DFT results

With SevenNet-l3i5 (machine-learned potential), we obtain for a Va_In^{0} center (12-fold site) in SmCoIn5 (P4/mmm) (28-atom cell, from the pure elements) (remark: not the ground state) a formation energy E_f of 0.69 eV.

Calculations on a W_Cd center in hexagonal cadmium selenide (1 in 18) with r²SCAN+rVV10 (remark: doubtful) yield a total spin moment m_s of the cell of 0.250 μ_B and a largest on-site spin moment of 0.178 μ_B.

Calculations on the (010) face of Co5PdNi6 (Cmmm) (15.7 Å film) with PBEsol yield a net magnetic moment μ of 1.11 Bohr magnetons per atom.

Calculations on a F_Cl center in Sb4O5Cl2 (P2_1/c) (1 in 8) with r²SCAN+rVV10 (remark: doubtful: it includes the strain energy of another functional's geometry) yield a substitutional energy of -1.54 eV.

Calculations on the (100) face of CuAl2-type dichromium boride (10.2 Å film) with r2SCAN (remark: doubtful) yield a net magnetic moment μ of 0.40 Bohr magnetons per atom.

With r2SCAN, we obtain for CuSbTe (Pnma) a ΔE_f of -0.08 eV/atom.

Calculations on GdCuOSe (P4/nmm) with r²SCAN+SOC (remark: doubtful) yield a largest on-site spin moment of 6.724 μ_B and a maximum on-site orbital magnetic moment (absolute value) of 0.001 μ_B.

Calculations on ZrPd3 (I4/mmm) with MS0 yield a DOS near E_F (about ±0.4 eV) of 0.461 states/eV per atom.